First-principles data

[r²SCAN with half a core hole] a-In-Zn-O (cation ratio In:Zn = 2:1), hydroxyl's O at interstitial H (charge +1) (remark: such values missed their lab check; a learned potential made the glass; some sites aren't minima in HSE06; some sites include a lasting rearrangement of the glass): 1σ dispersion of the change in X-ray absorption centroid position at the oxygen K edge over 32 sites = 0.22 eV, O K-edge NEXAFS centroid shift from the defect-free reference at the same atom, averaged over 5 sites with 2 In nearest neighbors = 1.48 eV, shift in the centre of gravity of the O K-edge absorption with respect to the same atom in the absence of the defect, mean across the 10 sites with 2 In and 1 Zn bonded neighbours = 1.54 eV, O K-edge NEXAFS centroid shift from the defect-free reference at the same atom, averaged over 10 sites with 3 In nearest neighbors = 1.45 eV, shift in the centre of gravity of the O K-edge absorption with respect to the same atom in the absence of the defect, mean across the 3 sites with 1 In and 1 Zn bonded neighbours = 1.79 eV, shift in the centre of gravity of the O K-edge absorption with respect to the same atom in the absence of the defect, mean across the 4 sites with 1 In and 2 Zn bonded neighbours = 1.34 eV
[LAK with a full core hole on r²SCAN geometries] amorphous In-Ga-Zn oxide (In:Ga:Zn = 1:4:1), hydroxyl's O at interstitial H (charge +1) (remark: such values missed their lab check; a learned potential made the glass; some sites include a lasting rearrangement of the glass): 1σ dispersion of the change in X-ray absorption centroid position at the oxygen K edge over 32 sites = 0.29 eV, O K-edge NEXAFS centroid shift from the defect-free reference at the same atom, averaged over 7 sites with 2 Ga nearest neighbors = 0.77 eV, shift in the centre of gravity of the O K-edge absorption with respect to the same atom in the absence of the defect, mean across the 6 sites with 1 Ga and 1 Zn bonded neighbours = 0.98 eV, shift in the centre of gravity of the O K-edge absorption with respect to the same atom in the absence of the defect, mean across the 6 sites with 1 In and 1 Ga bonded neighbours = 1.04 eV, shift in the centre of gravity of the O K-edge absorption with respect to the same atom in the absence of the defect, mean across the 3 sites with 1 In and 2 Ga bonded neighbours = 1.02 eV, O K-edge XANES centre-of-gravity shift relative to the defect-free host at the same atom, averaged over the 4 sites coordinated by 1 In, 1 Ga and 1 Zn = 0.99 eV
[r²SCAN with a full core hole] non-crystalline In–Ga–Zn oxide with [In]:[Ga]:[Zn] = 1:3:6, hydroxyl's O at interstitial H (charge +1) (remark: such values missed their lab check; a learned potential made the glass; some sites aren't minima in HSE06; some sites include a lasting rearrangement of the glass): 1σ dispersion of the change in X-ray absorption centroid position at the oxygen K edge over 31 sites = 0.22 eV, shift in the centre of gravity of the O K-edge absorption with respect to the same atom in the absence of the defect, mean across the 7 sites with 1 Ga and 1 Zn bonded neighbours = 0.93 eV, shift in the centre of gravity of the O K-edge absorption with respect to the same atom in the absence of the defect, mean across the 3 sites with 1 Ga and 2 Zn bonded neighbours = 0.71 eV, shift in the centre of gravity of the O K-edge absorption with respect to the same atom in the absence of the defect, mean across the 3 sites with 1 In and 1 Zn bonded neighbours = 0.92 eV, shift in the centre of gravity of the O K-edge absorption with respect to the same atom in the absence of the defect, mean across the 6 sites with 1 In and 2 Zn bonded neighbours = 1.00 eV, O K-edge NEXAFS centroid shift from the defect-free reference at the same atom, averaged over 8 sites with 3 Zn nearest neighbors = 0.89 eV